Simulation summary

At the HSE06 on r2SCAN geometries level, an O atom (bonded to 1 In, 1 Ga and 1 Zn; 2.76 Å from the defect) at an O vacancy holding one H (charge -1; as H on metal; the missing O was bonded to 2 In and 1 Ga; nearest metals Zn at 1.5 Å, In at 1.9 Å, Zn at 2.1 Å, Zn at 2.6 Å and Ga at 3.0 Å) in a-InGaZnO4 cooled at a rate of 270 × 10¹² K/s (remark: such values missed their lab check; a learned potential made the glass; metals trap two of the electrons, and in HSE06 such forms are almost never as stable as charge +1; includes a lasting rearrangement of the glass) shows a ¹⁷O quadrupole coupling constant (C_Q) of 6.37 MHz. At the transition-state theory on rev-vdW-DF2//r2SCAN+rVV10 level, the reaction O-[C3H9Si]* + Hf(MeCp)2Me(OMe) → O-Hf(MeCp)2(OMe)* + [C3H9Si]Me (Hf(MeCp)2Me(OMe) = methoxo(methyl)bis(methylcyclopentadienyl)hafnium) at a full inhibitor layer of (dimethylamino)trimethylsilane (bound by SiMe3(NMe2) + H* → SiC3H9* + C2H7N; 2.8 per nm²) on a-SiO2 with a surface OH coverage of 4.1 per nm² (at a gas pressure of 10 Pa, in a 1.45 nm² simulation cell) (remark: not checked against measurements; from a constrained structure, not a true saddle; one patch of a glass that a learned potential made; the final products' energy is unknown; the slab has a lower form; with estimated vibrations) shows a log10(r_net / s⁻¹) per site at 150 °C, competing reactions neglected of -43.0, a log10(r_net / s⁻¹) per site at 250 °C, competing reactions neglected of -35.5 and a log10(r_net / s⁻¹) per site at 350 °C, competing reactions neglected of -30.4.